First-principles data

Calculations on CaCo2O6 in P-31m with HSE06 yield a theoretical band gap of 0.00 eV.
Calculations on ScTlF6 in No. 148 (+1.2% uniaxial strain along [0001]) with r2SCAN yield a theoretical band gap of 4.71 eV.
With HSEsol, we obtain for rhodium bromide (RhBr3) in No. 12 a theoretical band gap of 2.54 eV.
With sX-LDA, we obtain for Mg2Sr3BaSb4 in No. 8 a theoretical band gap of 1.13 eV.
With r2SCAN, we obtain for Li4BaP2 in R-3m a theoretical band gap of 1.06 eV.
With GW (G0W0 from r2SCAN), we obtain for ZrAl2O5 in No. 63 (+1% biaxial strain in the (001) plane, other dimensions held) a theoretical band gap of 7.12 eV.
Calculations on ScLaSi in No. 129 with mBEEF yield a theoretical band gap of 0.00 eV.
Calculations on Al4N3P in P-43m with r2SCAN (remark: doubtful: the gap is so narrow that the bands may be crossed or inverted) yield a theoretical band gap of 0.11 eV.